Calculated properties

Hf3Zr2C2 in No. 8 | DFT-r2SCAN | E_form: -0.65 eV/atom
Th3O2S3 in I4/mmm | r2SCAN+rVV10 | E_form: -2.93 eV/atom
Mg3MnO4 in No. 65 | r2SCAN+U | E_form: -2.76 eV/atom
Na2HgCl4 (sodium tetrachloromercurate) in No. 55, spin polarisation off | r2SCAN+rVV10 | E_form: -1.57 eV/atom